adsorbate-free rutile TiO$_2$(110), recoil ejection of O from the surface, PKA: outermost O, 2 O-Ti bonds to the surface, recoil energy 11.1 eV at polar angle 50° from the outward normal, random unblocked azimuth, 1.15 nm² cell, 0 K, single MD trajectory
functional: r2SCAN molecular dynamics
strongest attractive force pulling the oxygen atom back towards the surface: 5.10 eV/Å
outward normal displacement of O at peak force: 0.84 Å
emission angle with respect to the normal at the moment the oxygen escapes the surface: 55 deg
lateral kinetic energy of the O atom as it clears the surface: 0.52 eV
E$_k$(slab) when the O gets clear of the surface: 1.52 eV
maximum atomic displacement in the slab as the O atom clears the surface: 0.57 Å